Computed values

Formula, Symmetry, System, Theory, Remark, Result
Al3AgSc3Ge2, P31m, "neutral Al vacancy, 27 atoms per supercell", DFT-HSE06, -, "near-Fermi-level density of states (DOS, window half-width ≈ 0.4 eV) 0.374 states/eV per atom"
TaMoN, P4/nmm, "Se substituting for N, 1 in 8", DFT-HSE06, -, energy of substitution 5.3 eV
Bi4Rh(110) surface, P4/nbm, thickness t = 13.3 Å, DFT (LDA), doubtful: it includes the strain energy of another functional's geometry, surface formation energy 0.8 J/m2
Au6Zn8Ga, R-3, -, DFT (LDA), doubtful: it includes the strain energy of another functional's geometry, ΔEf -0.2 eV/atom